Simulation summary

| Compound | System | Theory | Zero-point energy [eV] | Lowest harmonic wavenumber [cm-1] | Highest harmonic wavenumber [cm-1] |
|---|---|---|---|---|---|
| gaseous C2H3F | name: fluoroethylene | ωB97X-D3(BJ) | 1.208 | 490 | 3291 |